{"formula": "MnCoPtGa", "sg": "F-43m", "case": "(110) surface, 4.2 Å film", "xc": "PET-OMat-S (machine-learned potential)", "γ_surf [J/m2]": 1.56}
{"formula": "CeO6Ti2", "sg": "#162", "case": "(11-20) slab, 10.1 Å slab", "xc": "r2SCAN+rVV10", "γ_surf [J/m2]": 1.29}